DFT results

According to r2SCAN meta-GGA, CuAlSeS (space group I212121) has a highest linear electro-optical (Pockels) coefficient of 0.44 pm/V, a (n³r)_max of 7.20 pm/V and a largest electro-optic n³r normalised to the permittivity along the field of 0.86 pm/V.